First-principles data

Crystal, Case, Functional, Remark, "Common logarithm of the net per-site reaction rate in s⁻¹ at 150 °C, competition from other reactions ignored", "Common logarithm of the net per-site reaction rate in s⁻¹ at 250 °C, competition from other reactions ignored", "Common logarithm of the net per-site reaction rate in s⁻¹ at 350 °C, competition from other reactions ignored"
amorphous SiO2 with 4.1 OH/nm², "reaction O-[C5H13O2Si]* + Mo(NtBu)2(NMe2)2 → O-Mo(NtBu)2(NMe2)* + [C5H13O2Si]NMe2 (Mo(NtBu)2(NMe2)2 = bis(tert-butylimido)bis(dimethylamido)molybdenum) at a full inhibitor layer of trimethoxy(propyl)silane (bound by Si(nPr)(OMe)3 + H* → SiC5H13O2* + CH4O; 2.8 per nm²), less one molecule per cell,, 1.45 nm² supercell, gas pressure 10 Pa", transition-state theory on HSE06-D3(BJ)//r2SCAN+rVV10, not checked against measurements; an unconfirmed saddle; one patch of a glass that a learned potential made; the separated products may be too high; the slab has a lower form; with estimated vibrations, -26.5, -22.6, -19.9